HSE06+D3(BJ) gives HfTaS₃Se (Cm, no. 8) (remark: doubtful: it includes the strain energy of another functional's geometry) a formation energy of -1.41 eV atom⁻¹.

r2SCAN+D3(BJ) predicts that ordered HgSe₀.₇₅S₀.₂₅ (Cc, no. 9) has a formation energy of -0.21 eV atom⁻¹.

MS1 predicts that Ti8NiHg3 (P4/mmm) (remark: doubtful: it includes the strain energy of another functional's geometry) has a formation energy of -0.23 eV atom⁻¹.

MS-B86bl gives B₄N₂AsSb (P4̄m2, no. 115) a formation energy of 0.48 eV atom⁻¹.

rVV10 predicts that C24H15F6O8SbS8 (P-1) has a formation energy of -0.49 eV atom⁻¹.

PBEsol predicts that Ag₁₂Al₅Ga (P6̄2m, no. 189) has a formation energy of -0.11 eV atom⁻¹.

HSE06 gives Ir7Cd (Fm-3m) a formation energy of 0.11 eV atom⁻¹.

PBEsol predicts that Sr4In2N (I41/amd) has a formation energy of -0.56 eV atom⁻¹.

PBEsol predicts that IrCoCu₂Al₆ (P3m1, no. 156) has a formation energy of -0.49 eV atom⁻¹.

optPBE-vdW gives Cu2In3Si2 (C2/m) (remark: doubtful: it includes the strain energy of another functional's geometry) a formation energy of 0.28 eV atom⁻¹.

HSE06 gives Pb5MgSe3Te3 (P3m1) a formation energy of -0.62 eV atom⁻¹.

AM05 predicts that PdHgCu₃ (C2/c, no. 15) (remark: doubtful: it includes the strain energy of another functional's geometry) has a formation energy of -0.03 eV atom⁻¹.

SevenNet-l3i5 (machine-learned potential) gives Nb₂Co₄Pt₃ (P3̄m1, no. 164) a formation energy of -0.34 eV atom⁻¹.

HSE06 gives Ti₅Cu₃Pt₂ (P3m1, no. 156) (remark: doubtful: it includes the strain energy of another functional's geometry) a formation energy of -0.13 eV atom⁻¹.

PBEsol gives BiNbSe₄ (Pnna, no. 52) a formation energy of -0.39 eV atom⁻¹.

r2SCAN+SOC gives Pd₂Pt₁₃ (P1̄, no. 2) (remark: doubtful: it includes the strain energy of another functional's geometry) a formation energy of -0.01 eV atom⁻¹.